- B2 LuZn [Pm-3m]: r2SCAN meta-GGA electron-phonon mass enhancement parameter λ 0.380, electronic mean free path at T = 300 K 5.643 nm
- PdAuAgIn [Pmmm], on the lattice of PdAuCuIn: r2SCAN meta-GGA electron-phonon mass enhancement parameter λ 0.274, electronic mean free path at T = 300 K 17.05 nm
- Au [Fm-3m]: r2SCAN meta-GGA electron-phonon mass enhancement parameter λ 0.210, electronic mean free path at T = 300 K 30.72 nm [expt.: electron–phonon coupling constant 0.13 (femtosecond pump-probe reflectivity)]
- Ru3Ir [Pmm2]: DFT (PBEsol) electron-phonon mass enhancement parameter λ 0.406, electronic mean free path at T = 300 K 8.096 nm
- Zr2CS MAX phase, -1.5% biaxial strain in the (10-10) plane: r2SCAN meta-GGA electron-phonon mass enhancement parameter λ 0.169, electronic mean free path at T = 300 K 19.01 nm
- Ti2TaAl3 [Pmmm]: r2SCAN meta-GGA electron-phonon mass enhancement parameter λ 0.410, electronic mean free path at T = 300 K 7.263 nm
- V2CSi [Pmn21], on the lattice of Mo2CSi: DFT (PBEsol) electron-phonon mass enhancement parameter λ 0.321, electronic mean free path at T = 300 K 4.090 nm
- V2W3C5 [Amm2]: r2SCAN meta-GGA electron-phonon mass enhancement parameter λ 0.668, electronic mean free path at T = 300 K 3.010 nm